Calculated properties

SrTi2N3 [Immm] | DFT (LDA) | mean density of states in a window of roughly ±0.2 eV centred on EF 0.355 states/eV per atom
orthorhombic NiZnGa [Imma] | DFT-r2SCAN | mean density of states in a window of roughly ±0.2 eV centred on EF 0.339 states/eV per atom
ScPtPd2 [P4/mmm] | DFT (LDA) | mean density of states in a window of roughly ±0.2 eV centred on EF 0.731 states/eV per atom | mean magnitude of the group velocity on the Fermi surface 3.601 10⁵ m/s
trigonal ordered In0.5Al1.5NAs [P3m1] | HISS | mean density of states in a window of roughly ±0.2 eV centred on EF 0.027 states/eV per atom